Within binary-encounter-Bethe (BEB) theory on Hartree-Fock orbitals with an ωB97M-V threshold, gaseous ZrOBr2 (name: dibromooxozirconium) (remark: not checked against measurements; Hartree-Fock's electronic state may differ from DFT's) is found to have a peak total electron-impact ionization cross section of 12.7 Å² and an electron energy at the peak of the ionization cross section of 70 eV.
Within binary-encounter-Bethe (BEB) theory on Hartree-Fock orbitals with an ωB97M-V threshold, gaseous SiHMe(OEt)2 (name: diethoxy(methyl)silane (DEMS)) (remark: not checked against measurements) is found to have a peak total electron-impact ionization cross section of 19.2 Å² and an electron energy at the peak of the ionization cross section of 80 eV.
Within binary-encounter-Bethe (BEB) theory on Hartree-Fock orbitals with an ωB97M-V threshold, gaseous Hf(NMe2)3(OMe) (name: tris(dimethylamido)(methoxo)hafnium) (remark: not checked against measurements; Hartree-Fock's electronic state may differ from DFT's) is found to have a peak total electron-impact ionization cross section of 31.6 Å² and an electron energy at the peak of the ionization cross section of 78 eV.
Within binary-encounter-Bethe (BEB) theory on Hartree-Fock orbitals with an ωB97M-V threshold, gaseous Sn(SiH3)4 (name: tetrakis(silyl)tin) (remark: not checked against measurements) is found to have a peak total electron-impact ionization cross section of 22.4 Å² and an electron energy at the peak of the ionization cross section of 56 eV.
Within binary-encounter-Bethe (BEB) theory on Hartree-Fock orbitals with an ωB97M-V threshold, gaseous Si2F6 (name: hexafluorodisilane) is found to have a peak total electron-impact ionization cross section of 9.29 Å².
Within binary-encounter-Bethe (BEB) theory on Hartree-Fock orbitals with an ωB97M-V threshold, gaseous CHF2CF2 (name: 1,1,2,2-tetrafluoroethyl radical) is found to have a peak total electron-impact ionization cross section of 6.94 Å².
Within binary-encounter-Bethe (BEB) theory on Hartree-Fock orbitals with an ωB97M-V threshold, gaseous Sb(OMe)3 (name: trimethoxoantimony) (remark: not checked against measurements) is found to have a peak total electron-impact ionization cross section of 16.2 Å² and an electron energy at the peak of the ionization cross section of 82 eV.
Within binary-encounter-Bethe (BEB) theory on Hartree-Fock orbitals with an ωB97M-V threshold, gaseous MnBr(CO)3 (name: bromotricarbonylmanganese) (remark: not checked against measurements; its ionization threshold is unsure; Hartree-Fock's electronic state may differ from DFT's) is found to have a peak total electron-impact ionization cross section of 13.9 Å² and an electron energy at the peak of the ionization cross section of 92 eV.
Within binary-encounter-Bethe (BEB) theory on Hartree-Fock orbitals with an ωB97M-V threshold, gaseous Ir(C5Me5)(cod) (name: (1,5-cyclooctadiene)(pentamethylcyclopentadienyl)iridium) (remark: not checked against measurements; Hartree-Fock's electronic state may differ from DFT's) is found to have a peak total electron-impact ionization cross section of 49.4 Å² and an electron energy at the peak of the ionization cross section of 74 eV.
Within binary-encounter-Bethe (BEB) theory on Hartree-Fock orbitals with an ωB97M-V threshold, gaseous SiF4(thf) (name: tetrafluoro(tetrahydrofuran)silicon) (remark: not checked against measurements) is found to have a peak total electron-impact ionization cross section of 16.0 Å² and an electron energy at the peak of the ionization cross section of 98 eV.
gaseous Sn(allyl) (name: (allyl)tin) was studied in binary-encounter-Bethe (BEB) theory on Hartree-Fock orbitals with an ωB97M-V threshold (remark: not checked against measurements), where its peak total electron-impact ionization cross section equals 12.5 Å² and its electron energy at the peak of the ionization cross section equals 58 eV.
Within binary-encounter-Bethe (BEB) theory on Hartree-Fock orbitals with an ωB97M-V threshold, gaseous SF5 (name: sulfur pentafluoride) is found to have a peak total electron-impact ionization cross section of 6.93 Å².
Within binary-encounter-Bethe (BEB) theory on Hartree-Fock orbitals with an ωB97M-V threshold, gaseous AlHMe2 (name: hydridodimethylaluminium (DMAH)) (remark: not checked against measurements) is found to have a peak total electron-impact ionization cross section of 9.65 Å² and an electron energy at the peak of the ionization cross section of 66 eV.
gaseous BH3 (name: borane) was studied in binary-encounter-Bethe (BEB) theory on Hartree-Fock orbitals with an ωB97M-V threshold (remark: not checked against measurements), where its peak total electron-impact ionization cross section equals 3.24 Å² and its electron energy at the peak of the ionization cross section equals 66 eV.
Within binary-encounter-Bethe (BEB) theory on Hartree-Fock orbitals with an ωB97M-V threshold, gaseous Si(vinyl)Cl3 (name: trichloro(vinyl)silane) (remark: not checked against measurements) is found to have a peak total electron-impact ionization cross section of 15.8 Å² and an electron energy at the peak of the ionization cross section of 72 eV.
Within binary-encounter-Bethe (BEB) theory on Hartree-Fock orbitals with an ωB97M-V threshold, gaseous AlF3(py) (name: trifluoro(pyridine)aluminium) (remark: not checked against measurements) is found to have a peak total electron-impact ionization cross section of 15.1 Å² and an electron energy at the peak of the ionization cross section of 94 eV.
Within binary-encounter-Bethe (BEB) theory on Hartree-Fock orbitals with an ωB97M-V threshold, gaseous MnBr(CO)5 (name: bromopentacarbonylmanganese) (remark: not checked against measurements; its ionization threshold is unsure; Hartree-Fock's electronic state may differ from DFT's) is found to have a peak total electron-impact ionization cross section of 19.4 Å² and an electron energy at the peak of the ionization cross section of 90 eV.
Within binary-encounter-Bethe (BEB) theory on Hartree-Fock orbitals with an ωB97M-V threshold, gaseous AlS (name: aluminium monosulfide) (remark: not checked against measurements) is found to have a peak total electron-impact ionization cross section of 8.30 Å² and an electron energy at the peak of the ionization cross section of 49 eV.
Within binary-encounter-Bethe (BEB) theory on Hartree-Fock orbitals with an ωB97M-V threshold, gaseous SiH2(tBu) (name: (tert-butyl)dihydridosilicon) (remark: not checked against measurements) is found to have a peak total electron-impact ionization cross section of 14.8 Å² and an electron energy at the peak of the ionization cross section of 70 eV.
Within binary-encounter-Bethe (BEB) theory on Hartree-Fock orbitals with an ωB97M-V threshold, gaseous MoCl2I (name: dichloroiodomolybdenum) (remark: not checked against measurements; Hartree-Fock's electronic state may differ from DFT's) is found to have a peak total electron-impact ionization cross section of 14.9 Å² and an electron energy at the peak of the ionization cross section of 66 eV.
Within binary-encounter-Bethe (BEB) theory on Hartree-Fock orbitals with an ωB97M-V threshold, gaseous ScCl2(SMe) (name: dichloro(methanethiolato)scandium) (remark: not checked against measurements; Hartree-Fock's electronic state may differ from DFT's) is found to have a peak total electron-impact ionization cross section of 15.8 Å² and an electron energy at the peak of the ionization cross section of 68 eV.